Computed values

We ran PBEsol ΔSCF on r2SCAN+rVV10 geometries on a surface Ta atom (bonded to 5 N, and to O of the adsorbate; 0.5 Å below the adsorbate-free surface's top heavy atom; one of 2 alike) beside intact adsorbed O2 on structurally distorted (100)-oriented cubic TaN with a bare surface (areal coverage of 0.65 per square nanometer) (remark: its lab check passed, but had no case like this; the thin slab distorts; the surface is metastable, as it has a lower form; the slab is probably too thin, so it may be 0.4 eV off; at best metastable, as a reacted form is lower) and found that its Ta 4f7/2 binding energy shift relative to the substrate peak is -0.18 eV. When a Ta atom (in Cl4Ta; bonded to 4 Cl, and to 2 O of the surface) of the adsorbed product of the step O-H* + TaCl5 → O-TaCl4* + HCl on α-cristobalite SiO2 (101) with silanol number α_OH = 4.9 nm⁻² (single silanols) (areal coverage of 0.61 per square nanometer) is calculated with HSE06 ΔSCF on r2SCAN+rVV10 geometries (remark: not checked against measurements; the product may have lower forms; less sure for a transition metal in a compound), the Ta 4f7/2 BE shift from Ta with 5 bonded Cl neighbors in TaCl5 vapor is -0.68 eV. When a Ta atom (bonded to 5 N) of intact adsorbed Ta(NMe2)5 on Ru(0001) surface with a 1/4 ML p(2×2) oxygen adlayer in hcp hollow sites (areal coverage of 0.99 per square nanometer) is calculated with r2SCAN ΔSCF on r2SCAN+rVV10 geometries (remark: not checked against measurements; less sure for a transition metal in a compound), the core-level Ta 4f7/2 binding-energy shift (relative to Ta bonded to 5 N in gaseous Ta(NMe2)5, after adding the adsorbate-free surface's work function) is 0.37 eV, the initial-state part of the Ta 4f7/2 shift (relative to Ta bonded to 5 N in gaseous Ta(NMe2)5, after adding the adsorbate-free surface's work function) is 1.83 eV and the final-state (screening) part of the Ta 4f7/2 shift (relative to Ta bonded to 5 N in gaseous Ta(NMe2)5, after adding the adsorbate-free surface's work function) is -1.46 eV.